We ran TASK on H interstitial close to the Si(111)/Si3N4 interface (distance to interface 1 = 0.6 Å, in a-Si3N4, CN(N) = 1 at q = +1, CN(Si) = 1 at q = -1) (remark: one site in one model; one charge is only metastable; its rebonding leaves an atom further out short of a bond; its depth differs with its charge; the same calculation in HSE06 missed its lab check) and found that its thermodynamic transition level ε(+1/0) relative to the Si valence band maximum is 3.06 eV. We ran TASK on Al replacing one Si atom near the interface of the SiO2/Si(001) stack after H addition (located in Si, interface 1 at a distance of 3.6 Å) (remark: one site in one model; one charge is only metastable; the passivant doesn't stay bonded at the defect; the same calculation in HSE06 missed its lab check) and found that its thermodynamic transition level ε(0/-2) relative to the Si valence band maximum is 1.40 eV. When a Si vacancy near the interface of HfO2/SiO2 on Si(001) (1.7 Å into the Si from interface 1, the upper (001) face of Si against SiO2, at a site bonded to 4 Si) is calculated with TASK (remark: one site in one model; one charge is only metastable; a nearby site is lower; a lower state of another sort isn't counted; the defect moves or rebonds away from this site; includes a wider rearrangement of the stack; the same calculation in HSE06 missed its lab check), the thermodynamic transition level ε(+2/+1) relative to the Si valence band maximum is -0.11 eV. We ran r2SCAN meta-GGA on O interstitial close to the Si(001)/HfO2 interface (0.6 Å into the Si from interface 2 (lower Si(001) face against HfO2), q=+2 bonding 2 Si, q=0 bonding 2 Si) (remark: one site in one model; the same calculation in HSE06 missed its lab check) and found that its thermodynamic transition level ε(+2/0) relative to the Si valence band maximum is 0.12 eV. We ran r2SCAN meta-GGA on V_Si near the Si4O5N2/Si(001) interface (located in Si, interface 1 at a distance of 3.4 Å) (remark: one site in one model; one charge is only metastable; a nearby site is lower; a lower state of another sort isn't counted; a broken-symmetry spin state; the same calculation in HSE06 missed its lab check) and found that its thermodynamic transition level ε(+1/0) relative to the Si valence band maximum is -0.10 eV. When V_Si near the Al2O3/Si(001) interface (0.4 Å into the Si from interface 2, the lower (001) face of Si against Al2O3, at a site bonded to 2 O + 2 Si) is calculated with HISS (remark: one site in one model; includes a wider rearrangement of the stack; the carrier is trapped on other atoms nearby; its rebonding leaves an atom further out short of a bond; not converged with the cell's size; the same calculation in HSE06 missed its lab check), the thermodynamic transition level ε(+1/0) relative to the Si valence band maximum is 0.02 eV. When an N dangling bond (backed by two Si) with O in place of the N near the interface of Si2N2O on Si(001) (0.4 Å into the amorphous Si2N2O from interface 1) is calculated with r2SCAN meta-GGA (remark: one site in one model; one charge is only metastable; the same calculation in HSE06 missed its lab check), the thermodynamic transition level ε(+2/0) relative to the Si valence band maximum is -0.61 eV and the thermodynamic transition level ε(+1/0) relative to the Si valence band maximum is -1.47 eV.